Calculated properties

Within HSE06, V_O with 2 added F near the a-Al₂O₃/a-InGaZn₄O₇ interface (1.9 Å into the amorphous Al2O3 from interface 1) (remark: one site in one model) is found to have a total spin moment in charge state +2 of 0.00 μB.
Within HSE06, interstitial-type H defect near the boundary of non-crystalline Al₂O₃ on non-crystalline In₃GaZn₂O₈ (0.2 Å into the amorphous Al2O3 from interface 2, bonded to 1 O at charge +1, bonded to 1 Ga at charge -1) (remark: one site in one model) is found to have a total spin moment in charge state +1 of 0.00 μB, a minimum bond length at the H atom (H–O bond), charge state +1 of 0.966 Å and a q_IAO(H), charge state +1 of 0.39 e.
interstitial H near the interface of amorphous Al2O3 on amorphous InGa3Zn2O8 (0.6 Å into the amorphous InGa3Zn2O8 from interface 1, bonded to 1 O at charge +1, bonded to 1 Zn at charge -1) was studied in HSE06 (remark: one site in one model), where its total spin moment in charge state 0 equals 1 μB, its minimum bond length at the H atom (H–Zn bond), charge state 0 equals 1.856 Å, its q_IAO(H), charge state 0 equals -0.05 e and its Hirshfeld spin on the main spin-bearing atom, H, q = 0 equals 0.45 μB.
interstitial H near the monoclinic HfO₂(001)/amorphous SiO₂ interface (1.6 Å into the amorphous SiO2 from interface 1, bonded to 1 O at charge +1, bonded to 1 Si at charge -1) was studied in HSE06 (remark: one site in one model), where its total spin moment in charge state +1 equals 0.00 μB, its minimum bond length at the H atom (H–O bond), charge state +1 equals 0.963 Å and its q_IAO(H), charge state +1 equals 0.41 e.
Ir on Mo's site in free-standing monolayer 2H-MoSe2 was studied in HSE06 (remark: such sites, shapes and spins missed their lab check), where its net spin magnetic moment (q = 0) equals 1 μB, its d(Ir–Se) to the nearest neighbour at q = 0 equals 2.44 Å, its atomic charge of Ir by Bader partitioning, total charge 0 equals 0.02 e, its d(Ir–Se) to the nearest neighbour at q = -1 equals 2.46 Å, its atomic charge of Ir by Bader partitioning, total charge -1 equals 0.04 e and its d(Ir–Se) to the nearest neighbour at q = -2 equals 2.42 Å.
Within HSE06, interstitial H near the interface of nitrided SiO2 on the polar faces of 4H-SiC (1.9 Å into the amorphous SiO2 from interface 1, the Si face, (0001), of 4H-SiC against nitrided SiO2, bonded to 1 N at charge +1, bonded to 1 Si at charge -1) (remark: one site in one model) is found to have a total spin moment in charge state +1 of 0.00 μB, a minimum bond length at the H atom (H–N bond), charge state +1 of 1.033 Å and a q_IAO(H), charge state +1 of 0.33 e.
a V_O–2H complex near the a-Al₂O₃/bixbyite In₂O₃(001) interface (0.1 Å into the amorphous Al2O3 from interface 1) was studied in HSE06 (remark: one site in one model), where its total spin moment in charge state +1 equals 1 μB and its Hirshfeld spin on the main spin-bearing atom, H, q = +1 equals 0.32 μB.
V_O with added S near the a-SiO₂/a-InGaZnO₄ interface (1.3 Å into the amorphous InGaZnO4 from interface 1) was studied in HSE06 (remark: one site in one model), where its total spin moment in charge state +4 equals 0.00 μB, its minimum bond length at the S atom (S–O bond), charge state +4 equals 1.556 Å and its q_IAO(S), charge state +4 equals 0.89 e.